Simulation summary

| Compound | Symmetry | System | Theory | Remark | Result |
|---|---|---|---|---|---|
| Nb$_{5}$Mo$_{3}$ | P4/mmm | neutral C in an interstitial position (C$_{i}$), periodic cell with 32 atoms | HISS | - | density of states within about 0.4 eV of the Fermi energy 0.675 states/eV per atom |
| TaMo$_{3}$ | P4/mmm | neutral Mo vacancy (V$_{Mo}$) (site 3 of 4), periodic cell with 32 atoms | hybrid DFT (HSE06) | - | density of states within about 0.4 eV of the Fermi energy 0.522 states/eV per atom |
| SrCaMg$_{2}$Ag$_{4}$ | Pmm2 | - | hybrid DFT (HSE06) | - | density of states within about 0.4 eV of the Fermi energy 0.396 states/eV per atom |
| Y$_{3}$Pd$_{2}$Zn | P$\bar{3}$m1 | - | AM05 | - | density of states within about 0.4 eV of the Fermi energy 0.698 states/eV per atom |
| Ca2Pd4ZnSb3 | P-4m2 | neutral Pd vacancy (site 1 of 3), 30-atom cell | DFT (r2SCAN) | - | density of states within about 0.4 eV of the Fermi energy 0.425 states/eV per atom |
| SnPt$_{3}$Se$_{8}$ | P$\bar{3}$m1 | As on the Se site (As$_{Se}$) (site 1 of 4), 1 in every 32 substituted | r2SCAN+D3(BJ) | - | density of states within about 0.4 eV of the Fermi energy 0.143 states/eV per atom |
| Cu3In | P63/mmc | Hg substituting for In, 1 in 6 | SG4 | - | density of states within about 0.4 eV of the Fermi energy 0.318 states/eV per atom |
| SrCa$_{5}$Ag$_{6}$ | P2/m | neutral Sr-on-Ca antisite defect (Sr$_{Ca}$) (site 3 of 3), periodic cell with 24 atoms | HSE12s | - | density of states within about 0.4 eV of the Fermi energy 0.603 states/eV per atom |
| MgIrO$_{4}$ | Pnc2 | S on the O site (S$_{O}$) (next to 2 Ir and 1 Mg), 1 in every 16 substituted | hybrid DFT (HSE06) | doubtful: the cells may be in different spin or electronic states, so their differences needn't come from the stated change | density of states within about 0.4 eV of the Fermi energy 0.296 states/eV per atom |
| Pd$_{2}$Sn | Pnma | W on the Sn site (W$_{Sn}$), 1 in every 8 substituted | r2SCAN+SOC | - | density of states within about 0.4 eV of the Fermi energy 0.454 states/eV per atom |
| Hf4InTe8 | R-3m | neutral Hf vacancy (site 2 of 2), 26-atom cell | r2SCAN+SOC | - | density of states within about 0.4 eV of the Fermi energy 0.348 states/eV per atom |
| Ba$_{2}$Ag$_{4}$BiAs$_{3}$ | P$\bar{4}$m2 | neutral Ag-on-As antisite defect (Ag$_{As}$) (4-fold site), periodic cell with 30 atoms | DFT (r2SCAN) | - | density of states within about 0.4 eV of the Fermi energy 0.278 states/eV per atom |
| TaVFe$_{4}$ | F$\bar{4}$3m | - | DFT-PBEsol | doubtful | density of states within about 0.4 eV of the Fermi energy 1.381 states/eV per atom; spin polarization near E$_{F}$ -3.41 %; highest spin magnetic moment among all atomic sites 0.991 Bohr magnetons |
| HfZrTi$_{2}$C$_{2}$N$_{2}$ | C2/m | - | DFT (r2SCAN) | - | density of states within about 0.4 eV of the Fermi energy 0.319 states/eV per atom; HfTi$_{3}$C$_{2}$N$_{2}$–HfZr$_{3}$C$_{2}$N$_{2}$ mixing energy (R$\bar{3}$m endmembers as reference) 39.65 meV/atom |
| La$_{2}$PdSb$_{2}$ | P6$_{3}$mc | neutral Pd interstitial (Pd$_{i}$), periodic cell with 40 atoms | BLYP | - | density of states within about 0.4 eV of the Fermi energy 0.240 states/eV per atom |
| Sn$_{2}$S$_{3}$Te | P3m1 | - | rVV10 | - | density of states within about 0.4 eV of the Fermi energy 0.319 states/eV per atom |
| CuSn$_{2}$S$_{4}$ | Fd$\bar{3}$m | neutral S vacancy (V$_{S}$), periodic cell with 28 atoms | DFT (LDA) | - | density of states within about 0.4 eV of the Fermi energy 0.218 states/eV per atom |
| Ti$_{3}$Se$_{2}$S$_{3}$Te | P1 | - | rev-vdW-DF2 | - | density of states within about 0.4 eV of the Fermi energy 0.382 states/eV per atom; Ti$_{3}$S$_{5}$Te–Ti$_{3}$Se$_{5}$Te mixing energy (P31m endmembers as reference) -0.962 meV/atom |
| ZrAuCu$_{4}$ | F$\bar{4}$3m | neutral Cu-on-Au antisite defect (Cu$_{Au}$), periodic cell with 24 atoms | r2SCAN-L | - | density of states within about 0.4 eV of the Fermi energy 0.448 states/eV per atom |
| ScMnFe2C | P4/mmm | neutral H interstitial, 40-atom cell | DFT-PBEsol | - | density of states within about 0.4 eV of the Fermi energy 0.923 states/eV per atom; cell spin magnetic moment 0.000 Bohr magnetons; highest spin magnetic moment among all atomic sites 1.433 Bohr magnetons |
| Ba$_{2}$SrIn | P4mm | neutral C in an interstitial position (C$_{i}$), periodic cell with 32 atoms | DFT-PBEsol | - | density of states within about 0.4 eV of the Fermi energy 1.121 states/eV per atom |
| Sc$_{3}$Pd$_{2}$In$_{4}$ | P3 | - | HSE12s | - | density of states within about 0.4 eV of the Fermi energy 0.310 states/eV per atom |
| Mo$_{5}$Cr$_{3}$N$_{8}$ | P3m1 | S on the N site (S$_{N}$) (site 7 of 8), 4.17% S substitution | hybrid DFT (HSE06) | - | density of states within about 0.4 eV of the Fermi energy 0.329 states/eV per atom |
| Ni$_{4}$Pt$_{4}$Cu | I4/mmm | - | AM05 | - | density of states within about 0.4 eV of the Fermi energy 1.518 states/eV per atom; spin polarization near E$_{F}$ -41.86 %; highest spin magnetic moment among all atomic sites 0.667 Bohr magnetons |
| La$_{4}$InGa$_{2}$ | R$\bar{3}$m | Si on the In site (Si$_{In}$), 1 in every 4 substituted | hybrid DFT (HSE06) | - | density of states within about 0.4 eV of the Fermi energy 0.709 states/eV per atom |
| BaPtP2 | P2/m | Cu substituting for Pt, 1 in 8 | hybrid DFT (HSE06) | - | density of states within about 0.4 eV of the Fermi energy 0.120 states/eV per atom |
| BaPd4SnP2 | P4/mmm | neutral Pd-on-Sn antisite, 32-atom cell | optB88-vdW | - | density of states within about 0.4 eV of the Fermi energy 0.607 states/eV per atom |
| ZrNi$_{12}$ | I4/mmm | - | DFT (r2SCAN) | - | density of states within about 0.4 eV of the Fermi energy 1.219 states/eV per atom; spin polarization near E$_{F}$ -64.19 %; highest spin magnetic moment among all atomic sites 0.605 Bohr magnetons |
| VMo$_{7}$ | P4/mmm | Cr on the vanadium site (Cr$_{V}$), 1 in every 4 substituted | DFT (r2SCAN) | - | density of states within about 0.4 eV of the Fermi energy 0.551 states/eV per atom |
| Ni$_{2}$AuIn | P4/mmm | Cu on the Au site (Cu$_{Au}$), 1 in every 8 substituted | hybrid DFT (HSE06) | doubtful: the average over energy may be far from the value at the Fermi level itself, and can even change the other way | density of states within about 0.4 eV of the Fermi energy 0.252 states/eV per atom |
| Ti2Ni2CuAl5 | P4/mbm | - | HSE12 | - | density of states within about 0.4 eV of the Fermi energy 0.245 states/eV per atom |
| Y$_{2}$Sn$_{3}$Sb | I4$_{1}$/amd | neutral Ne in an interstitial position (Ne$_{i}$), periodic cell with 24 atoms | vdW-DF3-opt1 | - | density of states within about 0.4 eV of the Fermi energy 0.321 states/eV per atom |